First-principles data

Task: estimate the r²SCAN result for TiCo2Ni6 in #12.
Answer: V/N 11.1 Å3/atom